{"formula": "BaSr2Ti3O9", "sg": "P4/mmm", "case": "-0.5% biaxial strain in the (100) plane", "xc": "DFT (r2SCAN)", "elastic strain energy [meV per atom]": 0.835, "average in-plane stress (tensile positive) [GPa]": -1.914}
{"formula": "NiSiP₂", "sg": "P4̄m2", "case": "-0.5% isotropic strain within the (001) plane", "xc": "MACE-MPA-0 (machine-learned potential)", "elastic strain energy [meV per atom]": 0.138, "average in-plane stress (tensile positive) [GPa]": -0.244}